Computed values

## a-SiO₂ (4.1 OH/nm²), reaction O-H* + Hf(MeCp)2Me(OMe) → O-Hf(MeCp)2(OMe)* + CH4 (Hf(MeCp)2Me(OMe) = methoxo(methyl)bis(methylcyclopentadienyl)hafnium) at a full inhibitor layer of acetic acid (bound by AcOH + OH* → C2H3O2* + H2O; 3.4 per nm²), less one molecule per cell,, in-plane cell area 1.45 nm²
r²SCAN+rVV10 results
remark: one patch of a glass that a learned potential made; the slab has a lower form
reacting H-C distance at the transition state: 1.34 Å
reacting Hf-O distance at the transition state: 3.15 Å
reacting O-H distance at the transition state: 1.29 Å
reacting Hf-C distance at the transition state: 2.39 Å

## a-In–Ga–Zn–O with cation ratio In:Ga:Zn = 1:3:6, O atom (bonded to 1 In and 2 Zn; 2.57 Å from the defect) at interstitial H (charge -1; as a hydroxyl; nearest metals Zn at 2.4 Å, Ga at 2.4 Å, Zn at 2.6 Å, Ga at 2.9 Å and Zn at 3.2 Å)
DFT-r2SCAN results
remark: not checked against measurements; a learned potential made the glass; it may ionize in a larger cell; metals trap two of the electrons, and in HSE06 such forms are almost never as stable as charge +1; without the cell's charged background, about 0.2 eV higher per unit of positive charge; with the core hole its sign may differ
initial-state O 1s binding-energy shift (relative to its element's mean in the defect-free film): -0.36 eV
initial-state O 1s binding-energy shift (relative to the same atom without the defect): -0.10 eV

## a regular Zn-O bond near the interface of amorphous HfO2 on amorphous InGaZn4O7, 0.2 Å into the amorphous HfO2 from interface 1, total charge 0, reaction: among the atoms of Zn-O + H2O, a step that breaks O-Hf and O-H and forms Ga-O, Zn-O, Zn-O, O-Hf and O-H
RPBE + transition-state theory with a kT/h prefactor results
remark: one path at one site in one model; a more direct path may be much lower; not checked against measurements
log10 of the zero-point-corrected forward rate per second (at 125 °C): 6.4
log10 of the zero-point-corrected forward rate per second (at 400 °C): 9.3

## a-In–Ga–Zn–O with cation ratio In:Ga:Zn = 10:1:1, In atom (bonded to 6 O at 2.08 to 2.38 Å), melt-quench model no. 4, without defects
LAK on r²SCAN geometries results
remark: such values missed their lab check, which had only other elements; a learned potential made the glass; the sign means little, as η is near 1
quadrupole coupling C_Q of ¹¹⁵In: -151 MHz

## InGaZnO₄ (amorphous, low density, 5.53 g/cm³), In atom (with a share of the trapped electrons; neighbours O at 2.19, 2.20 and 2.22 Å; nearest metal In at 2.98 Å; 2.71 Å from the defect) at interstitial H (charge -1; as a hydroxyl; nearest metals Zn at 2.5 Å, Ga at 2.6 Å, In at 2.7 Å, Zn at 2.8 Å and Ga at 3.0 Å)
HSE06 on r²SCAN geometries results
remark: such values missed their lab check, which had only other elements; a learned potential made the glass; the structure isn't a minimum in HSE06; metals trap two of the electrons, and in HSE06 such forms are almost never as stable as charge +1; includes a lasting rearrangement of the glass
quadrupole coupling C_Q of ¹¹⁵In: -339 MHz
field-gradient asymmetry η: 0.58

## wurtzite AlN (P63mc), Na on Al's site
DFT-r2SCAN results
Bader charge of the Na atom (defect charge -2): 0.81 e

## clean TiN(100) surface, reaction toluidine → C7H8N* + H* (by C-H scission, on the surface's metal atoms; toluidine = p-toluidine), 1.16 nm² slab cell, gas phase at 10 Pa
transition-state theory on rev-vdW-DF2//r²SCAN+rVV10 results
remark: this method missed its lab check on sticking probabilities; assumes that the H is carried off
log10 of the net rate per site in s⁻¹, ignoring competing reactions (150 °C): -4.5
log10 of the net rate per site in s⁻¹, ignoring competing reactions (250 °C): -3.5
log10 of the net rate per site in s⁻¹, ignoring competing reactions (350 °C): -3.1
log10 of the net rate per site in s⁻¹, ignoring competing reactions (450 °C): -2.7

## neutral aqueous hydrolysis of Ge(GeH₃)(SiH₃)(OH)–SiH₃ (a cluster mimicking SiGe) at the Ge–Si bond, 3 additional explicit water molecules, pure water, direct pathway without an adduct
LC-ωPBE-D3(BJ)/SMD//B3LYP-D4 results
remark: this method missed its lab check; the change with temperature is unreliable; ωB97M-V's barriers for Ge and SiGe are far above those from measured etch rates
log10 of the Eyring rate per bond in s⁻¹ (80 °C, in pure water): -14.5
log10 of the Eyring rate per bond in s⁻¹ (160 °C, in pure water): -10.9

## perovskite CaTiO3 with 1 Y for Ti and 1 F for O in 8 formula units, lowest arrangement found, stress-free, space group P1, pseudocubic axes a ≤ b ≤ c
DFT-PBEsol results
remark: not checked against measurements; the cell is polar, so this may be a frozen ferroelectric's response; includes local shifts around the defects
ionic polarization from formal charges: 9.6 μC/cm²

## CH₂CC* + O* → CHCC* + OH* on Ru(101̄5)
rev-vdW-DF2 results
remark: not checked against measurements
reaction energy (each species adsorbed separately): 0.56 eV

## tetragonal (P42/nmc) ZrO2 with Mg on 9.38% of the cation sites and compensating vacancies on 4.69% of the O sites, stress-free, one quasi-random Zr29Mg3O61 cell
r²SCAN+rVV10 results
effective coordination number of Mg: 5.4
mean bond length of Mg: 2.117 Å
effective coordination number of Zr: 6.8
mean bond length of Zr: 2.154 Å
effective coordination number of O: 3.5
mean bond length of O: 2.152 Å

## P segregated at the Σ3 (111)[11̄0] symmetric tilt grain boundary in fcc Rh, 0.75 nm² per solute atom
DFT-PBEsol results
remark: only its sign in r2SCAN was checked against measurements
Rice-Wang change in the work of separation per solute atom (negative if embrittling) (solute at its most stable site on either fracture surface): -1.62 eV